formula  space group  method  volume per atom [A^3/atom]
Ga2Rh2CaB  P4/mmm, no. 123  r2SCAN  16.0